Compound & Space group & System & Theory & Remark & Result \\
\hline
Nb$_2$AlC MAX phase & - & ε$_{biax}$ = +1.6% in the (11$\bar{2}$0) plane, all other strains zero & PET-OMAD-S (machine-learned potential) & - & strain energy per atom 8.647 meV atom⁻¹; direction-averaged in-plane stress σ$_{ip}$ (positive for tension) 5.827 GPa \\
ZnIn2S4 & Fd-3m & -1.6% uniaxial strain along [111] & DFT-LDA & - & strain energy per atom 1.974 meV atom⁻¹; uniaxial stress (+ tensile, − compressive) -1.829 GPa \\
InGa$_2$Al$_2$N$_5$ & R3m & biaxially strained by -0.8% in the (11$\bar{2}$0) plane & PET-OMat-S (machine-learned potential) & - & strain energy per atom 1.854 meV atom⁻¹; direction-averaged in-plane stress σ$_{ip}$ (positive for tension) -3.032 GPa \\
HfZrMo$_4$ & F$\bar{4}$3m & uniaxial [001] strain of -3% & CHGNet 0.3.0 (machine-learned potential) & - & strain energy per atom 2.157 meV atom⁻¹; uniaxial stress (+ tensile, − compressive) -1.255 GPa \\
C (carbon) & R$\bar{3}$m & uniaxial [1$\bar{1}$00] strain of +0.5% & GFN1-xTB (tight binding) & - & strain energy per atom 0.710 meV atom⁻¹; uniaxial stress (+ tensile, − compressive) 5.220 GPa \\
Zr$_3$TiO$_8$ & Amm2 & uniaxial [100] strain of -0.5% & SevenNet-l3i5 (machine-learned potential) & - & strain energy per atom 0.105 meV atom⁻¹; uniaxial stress (+ tensile, − compressive) -0.581 GPa \\
Cd4HgSe5 & I-4m2 & +2% biaxial strain in the (100) plane & DFT-LDA & - & strain energy per atom 5.558 meV atom⁻¹; direction-averaged in-plane stress σ$_{ip}$ (positive for tension) 1.593 GPa \\
Ge3Si & P3m1 & -2.25% biaxial strain in the (0001) plane & GFN1-xTB (tight binding) & - & strain energy per atom 12.43 meV atom⁻¹; direction-averaged in-plane stress σ$_{ip}$ (positive for tension) -3.808 GPa \\
antifluorite sodium selenide & - & uniaxial [001] strain of -2% & GGA-PBEsol & - & strain energy per atom 1.318 meV atom⁻¹; uniaxial stress (+ tensile, − compressive) -0.777 GPa \\
NiPtAg$_6$Cu$_8$ & Pm & biaxially strained by +2.4% in the (010) plane & GGA-PBEsol & doubtful & strain energy per atom 11.47 meV atom⁻¹ \\
Nb3W4 & Cm & +4.5% shear strain between [010] and [001] & PET-OMat-S (machine-learned potential) & - & strain energy per atom 9.412 meV atom⁻¹; stress in shear 4.004 GPa \\
SnGe$_2$Si$_3$N$_8$ & C2 & biaxially strained by -0.8% in the (001) plane & GGA-PBE & - & strain energy per atom 2.154 meV atom⁻¹; direction-averaged in-plane stress σ$_{ip}$ (positive for tension) -3.358 GPa \\
La2RuAlO6 & I4/m & -1% biaxial strain in the (001) plane & SevenNet-0 (machine-learned potential) & - & strain energy per atom 1.844 meV atom⁻¹; direction-averaged in-plane stress σ$_{ip}$ (positive for tension) -2.571 GPa \\
WMoSe$_4$ & P$\bar{6}$m2 & uniaxial [0001] strain of -2.25% & DFT-LDA & - & strain energy per atom 2.236 meV atom⁻¹; uniaxial stress (+ tensile, − compressive) -1.514 GPa \\
Ni$_2$Al & P$\bar{3}$m1 & biaxially strained by -1% in the (11$\bar{2}$0) plane & MEAM (force field) & doubtful: this method may have relaxed the cell to another structure than the given one & strain energy per atom 2.415 meV atom⁻¹; direction-averaged in-plane stress σ$_{ip}$ (positive for tension) -3.469 GPa \\
InGaZnO$_4$ (IGZO) & R3m & biaxially strained by +2.4% in the (0001) plane & GGA-PBEsol & - & strain energy per atom 9.932 meV atom⁻¹; direction-averaged in-plane stress σ$_{ip}$ (positive for tension) 5.619 GPa \\
Ge$_3$SiO$_8$ & Cmmm & biaxially strained by +1% in the (001) plane & rigid-ion Morse (force field) & - & strain energy per atom 2.658 meV atom⁻¹; direction-averaged in-plane stress σ$_{ip}$ (positive for tension) 4.543 GPa \\
CaF2 & Fm-3m & -1% uniaxial strain along [001] & PBE+D3(BJ) & - & strain energy per atom 0.785 meV atom⁻¹; uniaxial stress (+ tensile, − compressive) -1.422 GPa \\
AlSb (aluminum antimonide) & - & uniaxial [111] strain of +1% & MACE-MPA-0 (machine-learned potential) & - & strain energy per atom 0.746 meV atom⁻¹; uniaxial stress (+ tensile, − compressive) 0.800 GPa \\
M'-type lutetium tantalate & - & ε$_{biax}$ = +3% in the (001) plane, all other strains zero & PET-OMat-S (machine-learned potential) & doubtful: this method may have relaxed the cell to another structure than the given one & strain energy per atom 23.54 meV atom⁻¹; direction-averaged in-plane stress σ$_{ip}$ (positive for tension) 9.448 GPa \\
Fe$_2$Ni$_3$ & R$\bar{3}$m & biaxially strained by +1.5% in the (0001) plane & EAM (force field) & - & strain energy per atom 4.662 meV atom⁻¹; direction-averaged in-plane stress σ$_{ip}$ (positive for tension) 4.267 GPa \\
Ti2CrMoAl12 & P4/mmm & +1.5% uniaxial strain along [100] & MACE-MPA-0 (machine-learned potential) & - & strain energy per atom 1.004 meV atom⁻¹; uniaxial stress (+ tensile, − compressive) 1.428 GPa \\
SnO (stannous oxide) & Pmn2$_1$ & biaxially strained by +1.2% in the (010) plane & optB86b-vdW & - & strain energy per atom 1.042 meV atom⁻¹; direction-averaged in-plane stress σ$_{ip}$ (positive for tension) 0.887 GPa \\
W$_3$MoO$_{12}$ & P4/mmm & biaxially strained by -1.2% in the (110) plane & SevenNet-0 (machine-learned potential) & - & strain energy per atom 5.252 meV atom⁻¹; direction-averaged in-plane stress σ$_{ip}$ (positive for tension) -4.973 GPa \\
stannite CCdTS & - & biaxially strained by -2.4% in the (001) plane & PBE+D3 & - & strain energy per atom 5.657 meV atom⁻¹; direction-averaged in-plane stress σ$_{ip}$ (positive for tension) -1.827 GPa \\
ScAlO$_3$ (scandium aluminate) & R3c & uniaxial [0001] strain of -3.6% & rigid-ion Morse (force field) & - & strain energy per atom 10.56 meV atom⁻¹; uniaxial stress (+ tensile, − compressive) -9.335 GPa \\
Al$_2$AsSb & R3m & biaxially strained by +0.8% in the (0001) plane & r2SCAN meta-GGA & doubtful: it includes the strain energy of another functional's geometry & strain energy per atom 4.591 meV atom⁻¹ \\
SnSi$_9$ & I$\bar{4}$m2 & uniaxial [001] strain of +1% & GGA-PBEsol & - & strain energy per atom 0.720 meV atom⁻¹; uniaxial stress (+ tensile, − compressive) 1.098 GPa \\
2H-tin(IV) sulfide & - & ε$_{biax}$ = -3.6% in the (0001) plane, all other strains zero & r2SCAN+D3(BJ) & - & strain energy per atom 35.61 meV atom⁻¹; direction-averaged in-plane stress σ$_{ip}$ (positive for tension) -7.349 GPa \\
GeSb$_2$Se$_2$Te$_2$ & - & 2D slab, +3.6% in-plane biaxial strain & CHGNet 0.3.0 (machine-learned potential) & - & strain energy per atom 6.900 meV atom⁻¹; average in-plane stress σ$_{2D}$ (+ tensile, − compressive) 1.397 N/m \\
Ag$_3$Cu$_2$NiSn$_2$ & Pm & ε$_{biax}$ = +4.5% in the (001) plane, all other strains zero & PET-OMat-S (machine-learned potential) & - & strain energy per atom 32.50 meV atom⁻¹; direction-averaged in-plane stress σ$_{ip}$ (positive for tension) 6.036 GPa \\
Si$_2$GeO$_6$ & C222 & biaxially strained by +2% in the (001) plane & rigid-ion Morse (force field) & - & strain energy per atom 4.765 meV atom⁻¹; direction-averaged in-plane stress σ$_{ip}$ (positive for tension) 2.547 GPa \\